DFT results

Q: What does ωB97X-D3(BJ) give for the homogeneous gas-phase protolytic reaction between Nb(CH3)3Cl2 and N2H4 producing Nb(NH2NH)(CH3)2Cl2 and CH4?
A: The distance between the Nb and C atoms of the reacting bond in the first reactant is 2.13 angstrom, the Mayer bond order of the reacting Nb-C bond in the first reactant is 1.13, the atomic charge of Nb in the first reactant from Hirshfeld population analysis is 0.79 e, the d(H–N) of the reacting bond in the second reactant is 1.02 angstrom and the MBO of the reacting H–N bond in reactant 2 is 0.99.